First-principles data

SrCa2PuO6 (R3) was studied in r²SCAN, where its energy above the hull (EAH) equals 68 meV atom⁻¹, its crystal binding energy relative to isolated atoms equals 5.69 eV per atom, its crystallographic density Dx equals 5.51 g/cc and its spin-orbit-corrected formation energy per atom equals -3.116 eV per atom.
SrCd₂F₆ (P3̄1m, trigonal) was studied in r²SCAN, where its m*_DOS (electrons) equals 0.56 m_0, its effective DOS Nc (T = 300 K) equals 1.1e+19 per cm³, its energy distance from the lowest conduction band to the next equals 4.39 eV, its mh* equals 5.4 m_0, its density of states effective mass of holes equals 7.8 m_0 and its effective density of states for holes at T = 300 K equals 5.4e+20 per cm³.
Within r2SCAN shifted to the HSE06 gap with spin–orbit coupling, CsNaTlSb (R3m, rhombohedral) is found to have a computed absorption threshold measured from the band-gap energy of 0.17 eV, an absorption threshold for vertical transitions at α = 10 μm⁻¹ of 1.36 eV, an α at 589 nm (direct transitions only) of 33 per μm and a maximum theoretical PV efficiency for a 0.5-micrometer-thick absorber (direct absorption only) of 23.3 %.
YPaN2Te (I4mm) was studied in r²SCAN, where its computed E_gap equals 1.5 eV.
Within r²SCAN, V₃PtBe₈ (P3m1, trigonal) is found to have a magnetic moment of 0.1 μB per atom.
ZrCoIrGa (F4̄3m, cubic) was studied in r²SCAN, where its interband ε2 at 3 eV equals 18 and its interband ε2 at 5 eV equals 14.
Within r²SCAN, Ag₃TiBr₂F₆ (C2/m, monoclinic) is found to have a g(EF) of 0.41 per eV per atom.
Within HSE, Ba4Rh3NbO12 (R-3m) is found to have a computed E_gap of 1.0 eV.
CaPdGaGe2 (I-4m2) was studied in r²SCAN, where its L* equals 77, its colour parameter a* equals 0.00, its CIE b* equals 0.00 and its CIE 1976 a,b chroma equals 0.00.
TiMnAl₆ (P4/mmm, tetragonal) was studied in r²SCAN, where its shear modulus equals 96.2 GPa, its Young's modulus of elasticity equals 223 GPa, its Poisson's ratio ν equals 0.16, its crystallographic density Dx equals 3.70 g/cc, its bulk modulus B equals 109 GPa and its universal anisotropy factor AU equals 0.19.
Within r²SCAN, LaTi2Ni2 (I4/mmm) is found to have an optical reflectivity R at 450 nm of 50 %, an optical reflectivity R at 550 nm of 52 %, an optical reflectivity R at 633 nm of 56 % and an optical reflectivity R at 650 nm of 56 %.
Ti₅Ru₆As (Immm, orthorhombic) was studied in r²SCAN, where its g(EF) equals 0.24 per eV per atom.
Within r2SCAN+U, CaCr3O(PO4)3 (P21/m) is found to have a m*_DOS (electrons) of 4.6 m_0, an effective DOS Nc (T = 300 K) of 2.5e+20 per cm³, a gap to the next-higher conduction band in the same spin channel of 0.59 eV, a separation between the spin-up and spin-down conduction band minima of 0.00 eV, a mh* of 9.6 m_0 and a density of states effective mass of holes of 7.5 m_0.
Within r²SCAN, LiSc3Ru2 (P4/mmm) is found to have an interband ε2 at 3 eV of 11 and an interband ε2 at 5 eV of 8.7.
Within r²SCAN, Ta₆MnAl₆ (R3̄m, rhombohedral) is found to have an electric field gradient Vzz at Mn of 0.64 ×10²¹ V/m², an EFG asymmetry parameter η at the Mn site of 0.25, a magnitude of the Mn quadrupole coupling constant of 5.08 MHz, a frequency of the uppermost Mn NQR line of 1.51 MHz, an electric field gradient Vzz at Al of -1.07 ×10²¹ V/m² and an EFG asymmetry parameter η at the Al site of 0.71.
Sc₃MgNi₄ (R3̄m, rhombohedral) was studied in r²SCAN, where its ρλ along the worst axis equals 9.10 ×10⁻¹⁶ Ω m².
LaIrSn₂ (Cmcm, orthorhombic) was studied in r²SCAN, where its lanthanum 5d occupation number per atom equals 2.1, its centre of gravity of the occupied La 5d states with respect to the Fermi energy equals -2.28 eV, its lanthanum 4f occupation number per atom equals 0.2, its centre of gravity of the occupied La 4f states with respect to the Fermi energy equals -1.57 eV, its iridium 5d occupation number per atom equals 8.2 and its centre of gravity of the occupied Ir 5d states with respect to the Fermi energy equals -2.58 eV.
NbO₂ (C2, monoclinic) was studied in r²SCAN, where its spectral position of the reflectivity minimum equals 610 nm and its reflectivity at the dip equals 20 %.
CaCu₄Ag₈ (I4/mmm, tetragonal) was studied in r²SCAN, where its L* equals 89, its colour parameter a* equals 2, its CIE b* equals 15 and its CIE 1976 a,b chroma equals 15.
Within r²SCAN, Y₂AuAl (Amm2, orthorhombic) is found to have a dNN(Au–Al) of 2.78 Å, a dNN(Y–Al) of 3.07 Å and a dNN(Y–Au) of 3.07 Å.
rock-salt TlBr (Fm-3m) was studied in r2SCAN+rVV10 shifted to the HSE06 gap, where its α at 589 nm (direct transitions only) equals 0.00 per μm and its maximum theoretical PV efficiency for a 0.5-micrometer-thick absorber (direct absorption only) equals 7.7 %.
ScNi₂Sn₃ (I4/mmm, tetragonal) was studied in r²SCAN, where its N(EF) with SOC equals 0.49 per eV per atom.
K₅H₄Cl (R3̄m, rhombohedral) was studied in r²SCAN, where its energy separation between the two highest valence bands equals 0.00 eV.
Within r²SCAN, Sr4Ni3C5 (C2/m) is found to have a distance between nearest carbon atoms of 1.29 Å, a dNN(Ni–C) of 1.81 Å and a dNN(Sr–C) of 2.71 Å.